Crystal; Symmetry; Method; Remark; Result
monoclinic Pt6Si5(001)/fcc Cu(110) interface; -; r2SCAN+rVV10; -; "work of separation 3.15 J/m²; shortest distance across 2.42 Å; contact potential 0.605 eV"
fcc Al(111)/rhombohedral BaSnF6(11-20) interface; -; r2SCAN+rVV10; this method failed a lab check: work of separation; work of separation 0.274 J/m²
CoMgSi2; No. 63; r2SCAN meta-GGA; -; "shear modulus 72 GPa; Young's modulus 179 GPa"
interface between silver and rhenium; -; r2SCAN meta-GGA; -; "interface energy 1.59 J/m²; work of separation 2.07 J/m²"